Calculated properties

o-Hf0.5Zr0.5O2 layer with TiN(111) contacts on both sides and a surplus of 5.6 O atoms per nm², N atom (bonded to 6 Ti at 2.06 to 2.16 Å; 3.0 Å from the defect's centre; 1.1 Å into the electrode from the electrode's outer plane that the polarization points towards) at Cl on O's site (1.5 Å into the orthorhombic Hf0.5Zr0.5O2 from the electrode's outer plane that the polarization points towards) in a stack / LAK ΔSCF on r2SCAN geometries (remark: atoms' shifts narrowly missed their lab check; one small model of the interface; the oxide has a head-to-head domain wall) / N 1s CEBE (zero at EF, scale calibrated to one measured line) 397.48 eV / EB(N 1s) − mean EB(N 1s, defect-free electrode interior) 0.59 eV
gas-phase reaction e + Co(O2CH)2 → Co(O2CH) + O2CH⁺ + 2e with rearrangement of the cation / CCSD(T)//ωB97X-D3(BJ) (remark: not checked against measurements) / thermochemical threshold Eth(0 K) 12.62 eV
H interstitial in amorphous In-W-O (In:W = 5:1), 165-atom supercell, sample 3, EF at the CBM, referenced to ½H2 / DD-PBE0 (remark: a learned potential made the glass; the activation energy is too high, to judge by measurements on In-Ga-Zn oxides) / E_form,min + E_mig (long-range), charge +1 0.84 eV
4H-SiC(000-1) with one H on each top C atom, etch step (*Si)3CH + Cl(g) → (*Si)3C• + HCl(g) (Cl• taking H), 0.98 nm² surface cell / rev-vdW-DF2//r2SCAN+rVV10 (remark: not checked against measurements; on the hexagonally stacked one of this polytype's two terraces; without the halogen atom's spin-orbit coupling) / reaction energy ΔE = E(separated products) − E(separated reactants) -0.19 eV